Within r²SCAN+U, BaYb₂CoO₅ (space group Pnma) is found to have an effective mass of electrons of 15.00 m_e.

Within r²SCAN, Li₂CaH₄ (space group I4₁/amd) is found to have an effective mass of electrons of 0.49 m_e.

Within r²SCAN, chalcopyrite Ga₀.₅Al₀.₅As is found to have an effective mass of electrons of 0.34 m_e.

RbRaVS₄ (space group P2₁/m) was studied in r²SCAN+rVV10, where its effective mass of electrons equals 2.60 m_e.

CsTlCaBr₆ (space group P312) was studied in r²SCAN+rVV10, where its effective mass of electrons equals 1.10 m_e.

Within r²SCAN, FrMgGaF₆ (space group Imma) is found to have an effective mass of electrons of 0.49 m_e.

Within r²SCAN, Ba₂TaN₃ (space group C2/c) is found to have an effective mass of electrons of 0.91 m_e.

Within r²SCAN+rVV10, barium triselenide (space group Cmcm) is found to have an effective mass of electrons of 0.24 m_e.